AuSbSSe [R3m] (at 2 GPa) was studied in PBE+D3, where its atomic volume equals 26.8 Å3/atom.
tetragonal perovskite lead titanate (+3.6% uniaxial strain along [001]) was studied in GGA-PBE, where its calculated electronic band gap equals 2.05 eV.
Ga5Al3N8 [Cm] (-1.5% uniaxial strain along [001]) was studied in GGA-PBEsol, where its longest N bond length in the first coordination shell equals 1.956 Å and its mean transverse normal strain equals 0.376 %.
Within GGA-PBEsol, a 2D sheet of InAlO3 (remark: doubtful) is found to have a VBM depth below vacuum of 7.99 eV.
Within GGA-PBE, Cu2NiSnSe4 (CNTSe) [I-4] (+1.5% biaxial strain in the (110) plane) is found to have a mean density of states in a window of roughly ±0.2 eV centred on EF of 0.720 states/eV per atom.
Within rev-vdW-DF2, Al3B5N8 [Pmm2] (at 3 GPa) is found to have a calculated electronic band gap of 2.89 eV.
W5Co2MnNi2 [P4/mmm] was studied in GGA-PBEsol, where its mean density of states in a window of roughly ±0.2 eV centred on EF equals 1.168 states/eV per atom.
BaFeCoAs2 [I-4m2] (-1.2% biaxial strain in the (100) plane) was studied in GGA-PBE, where its c-axis length equals 12.75 Å, its crystal density equals 6.840 g/cc, its average distance from each atom to its closest neighbor equals 2.524 Å, its distance from arsenic to the closest atom in its first coordination shell equals 2.310 Å, its longest As bond length in the first coordination shell equals 2.328 Å and its perpendicular strain ε⊥ along the (100) normal equals 0.749 %.
Within LDA, Y3TlZnP4 [P-43m] is found to have an atomic volume of 28.1 Å3/atom.
Pd5IrGeSi2 [Amm2] was studied in r²SCAN, where its lattice parameter along the a axis equals 3.717 Å, its b-axis length equals 10.87 Å, its c-axis length equals 6.537 Å, its crystal density equals 10.72 g/cc, its average distance from each atom to its closest neighbor equals 2.430 Å and its distance from silicon to the closest atom in its first coordination shell equals 2.314 Å.
HfSi2O6 [C222] was studied in RPBE, where its calculated direct gap Eg,dir equals 5.612 eV.
Within GGA-PBEsol, Hg3SeTe2 [P3m1] (-2.4% uniaxial strain along [0001]) is found to have a mean transverse normal strain of 0.723 %.